Computed values

Si-site N complexed with H in the vicinity of the Si(001)–Si$_{4}$O$_{5}$N$_{2}$ interface, Si side of interface 1, d = 7.3 Å | HSE06 (remark: one site in one model; the passivant doesn't stay bonded at the defect) | net spin moment (charge state 0) 0.00 μB
product complex of the gas-phase silylation Cu(iPr-amd) + Si2Cl6 → Cu(SiCl3) + SiCl3N(C(CH3)(NCH(CH3)2))(CH(CH3)2), singlet; iPr-amd: N,N'-diisopropylacetamidinate | PBE0-D3(BJ)//ωB97X-D3(BJ) (remark: not checked against measurements) | enthalpy at 298 K relative to the separated reactants -234.1 kJ/mol
rhombohedral AlLaO$_{3}$, interstitial Pd (Pd$_\text{i}$) | DD-RSH-CAM (remark: a lower state may be missing; a further charge may be stable; this method missed its lab check) | highest stable charge 2 e | lowest stable charge 0.00 e
single V atom on free-standing monolayer 1H-MoSe$_{2}$ with a single Mo vacancy, at its landing site | r2SCAN+rVV10 (remark: this method missed its lab check) | distance from the sheet's mid-plane 2.37 Å